Sc8ZrC6 (#148), 1.5 GPa
functional: PET-OMat-S (machine-learned potential)
volume: 16 Å³/atom

YPdGeSi (#63), +1.5% (010) biaxial strain
functional: WC
density of states within about 0.2 eV of the Fermi level: 0.326 states/eV per atom

Ti3Cu (#221)
functional: DFT-r2SCAN
lattice constant a: 3.963 Å
density: 5.527 g/cm³
mean distance to the nearest neighbour: 2.802 Å

TaRh2B4 (#71)
functional: SevenNet-0 (machine-learned potential)
remark: doubtful: it relaxed to a cell whose proportions differ from the given one's by over 8%
lowest optical phonon at the zone centre (negative if imaginary): -156.5 cm⁻¹

Sc4PtNi2In (#166)
functional: MACE-MPA-0 (machine-learned potential)
elastic constant C44: 22.46 GPa
Poisson's ratio (Hill average): 0.348
longitudinal speed of sound in a polycrystal: 4.390 km/s
transverse speed of sound in a polycrystal: 2.120 km/s
elastic Debye temperature: 270.1 K

ZnGa2SnO6 (#146), uniaxial strain ∥ [11-20]: +3%
functional: DFT-PBEsol
volume: 11 Å³/atom

Fe3CoPtNi (P4mm)
functional: PBEsol+DMFT
largest lasting moment of a d shell in the paramagnet: 2.496 μB
largest instantaneous moment of a d shell: 2.736 μB

MgPb3Hg2Te6 (#5)
functional: DFT-PBEsol
mean electron mass: 0.58 m_e

HfTiVTe6 (#156), -0.8% (0001) biaxial strain
functional: PBEsol+DMFT
largest lasting moment of a d shell in the paramagnet: 1.489 μB
largest instantaneous moment of a d shell: 2.301 μB
mass enhancement of the quasiparticles: 2.145

Ta2HfSiC4 (#156)
functional: DFT-r2SCAN
energy of formation: -0.2 eV/atom

Fe5PbAl4 (#123)
functional: DFT-PBEsol
energy of formation: -0.1 eV/atom

Pb3SiC (#46)
functional: DFT-r2SCAN
density of states within about 0.2 eV of the Fermi level: 0.278 states/eV per atom